Calculated properties

When KNaBi₂Te₄ (space group #166) is calculated with r2SCAN+rVV10, the bulk modulus K is 31 GPa.
When CaO₂ (space group #140) is calculated with r2SCAN+rVV10, the bulk modulus K is 126 GPa.
When Sc₅AgPb₃ (space group #193) is calculated with r2SCAN, the bulk modulus K is 74 GPa.
We ran r2SCAN+U+rVV10 on Ni₃Mo₄O₁₅ (space group #2) and found that its bulk modulus K is 125 GPa.
Experimentally, CaMgSi2O6 (C2/c) has a bulk modulus of 113 GPa (clinopyroxene, 298 K, adiabatic). We ran r2SCAN on diopside (CaMgSi₂O₆) (space group #15) and found that its bulk modulus K is 116 GPa.
We ran r2SCAN on PdSbO₄ (space group #109) and found that its bulk modulus K is 195 GPa.
We ran r2SCAN on BaZnSi (space group #187) and found that its bulk modulus K is 48 GPa.
When Sc₂Nb₃Al₂Si₂ (space group #62) is calculated with r2SCAN, the bulk modulus K is 134 GPa.
We ran r2SCAN on NbAlSb (space group #129) and found that its bulk modulus K is 120 GPa.
When Mg3Ni2 (space group P4132) is calculated with r2SCAN, the bulk modulus K is 82 GPa.
We ran r2SCAN+U on Ni₁₅MnO₁₆ (space group #71) and found that its bulk modulus K is 209 GPa.
When PoO2 (space group Pbca) is calculated with r2SCAN, the bulk modulus K is 34 GPa.
When Ag₂SnSe₃ (space group #9) is calculated with r2SCAN, the bulk modulus K is 30 GPa.
When Mg2HfTiO6 (space group R3) is calculated with r2SCAN+U, the bulk modulus K is 172 GPa.
When NbFeSb (space group #62) is calculated with r2SCAN, the bulk modulus K is 130 GPa.
When Ti₃CrC₄ (space group #194) is calculated with r2SCAN, the bulk modulus K is 267 GPa.
We ran r2SCAN on CaMg₂Pt (space group #62) and found that its bulk modulus K is 60 GPa.
When KSnF₃ (space group #19) is calculated with r2SCAN+rVV10, the bulk modulus K is 18 GPa.
When MnAlBO₄ (space group #62) is calculated with r2SCAN+U, the bulk modulus K is 177 GPa.
When Y₂Se₂S (space group #62) is calculated with r2SCAN+rVV10, the bulk modulus K is 76 GPa.
We ran r2SCAN on Au₈GeAs₁₅ (space group #1) and found that its bulk modulus K is 50 GPa.
When Ga₈Ti₇OsO₂₈ (space group #1) is calculated with r2SCAN, the bulk modulus K is 106 GPa.
When Pt7Te13 (space group P3) is calculated with r2SCAN+rVV10, the bulk modulus K is 48 GPa.
We ran r2SCAN on ScZrFeAl₃ (space group #160) and found that its bulk modulus K is 109 GPa.